| formula | space group | system | method | remark | isotropic ⁸⁹Y hyperfine coupling a [MHz] | axial ⁸⁹Y hyperfine coupling b (A∥ = a + 2b) [MHz] |
|---|---|---|---|---|---|---|
| cubic yttrium oxide | Ia-3 | complex of nitrogen on the oxygen site and nitrogen on the oxygen site, charge -1, spin 1/2, about C2 symmetry, nucleus: Y with 5 O at 2.24 to 2.37 Å and 1 N at 2.28 Å, 2.28 Å from the atom with the most spin, mean of 2 alike | DD-PBE0 on HSE06 geometries | this charge is never the stable one; the isotropic part lacks core polarization | 4.14 | -0.30 |
| monoclinic zirconia | P21/c | complex of scandium on the zirconium site and yttrium on the zirconium site, charge -1, spin 1/2, about C1 symmetry, nucleus: Y with 7 O at 2.16 to 2.36 Å, part of the defect, 2.36 Å from the atom with the most spin | DD-PBE0 on HSE06 geometries | this charge is never the stable one; the isotropic part lacks core polarization | 3.45 | 0.13 |